Simulation summary

Al8Ru, (100)-oriented film, approximately 13 Å thick, {110} in cubic notation, with titanium replacing the outermost aluminum
functional: PBEsol
calculated electronic band gap: 0.00 eV

ordered Mg0.8Zn0.2S0.8Te0.2 in Cm
functional: HSE06
calculated electronic band gap: 2.17 eV